* Al(N(CH3)2)3 adsorbed on Al/Ni-terminated NiAl(110) precovered with 21.9 Ni per nm², 1.64 nm² cell: rev-vdW-DF2 (remark: the program warned about an electronic state) shortest bond from adsorbate Al to surface Ni 2.59 Å, shortest bond from adsorbate N to surface Ni 1.97 Å, longest Al-N bond length within the adsorbate 2.00 Å, C-N bond length within the adsorbate 1.48 Å